At the r2SCAN+rVV10 level, one H2 molecule in standard-density a-SiO₂ network prepared by the bond-switch technique (at the transition state in the bottleneck of one simulation cell, within a ring of 7 Si and 7 O, centered 2.39 Å from the nearest atom of the unperturbed glass, shortest contact H···O 2.39 Å) (remark: the glass is a bond-switching model) shows a Bader charge of the molecule of 0.00 e, a bond length in the molecule of 0.739 Å, a largest displacement of an atom of the glass of 0.18 Å and a strain energy of the glass of 0.04 eV.